HSE06//r2SCAN+rVV10 gives GaN(0001) with every outermost Ga singly capped (NH₂:NH₃ = 3:1), following NH₂ → Cl ligand exchange at 8.6 nm⁻² (1.05 nm^2 surface supercell) (remark: the polar slab has an unscreened field) a shift of the vacuum level from the unmodified surface, relative to the potential deep in the slab of 1.95 eV.

HSE06//r2SCAN+rVV10 predicts that initially bare 4H-SiC(112̄0) after adsorption of 0.9 S per nm² (1.07 nm^2 surface supercell) (remark: r2SCAN+rVV10 missed its lab check on level shifts) has a shift of the vacuum level from the unmodified surface, relative to the potential deep in the slab of 0.06 eV.